Calculated properties

Bi$_3$SbSe$_6$ (P2$_1$/m, no. 11), (0 1 0) surface plane, 6.1 Å film
functional: HSE
remark: doubtful: the cells may differ in a second way, such as a distortion that only some of them made, so their differences needn't come from the stated change
theoretical lowest direct bandgap: 1.643 eV

CaMg$_8$Y$_3$ (P3m1, no. 156), point defect La$_\text{Y}$ (next to 3 Ca, 12 Mg and 1 Y), 1 in 9
functional: optB88-vdW
density of states within about 0.4 eV of the Fermi energy: 0.992 states/eV per atom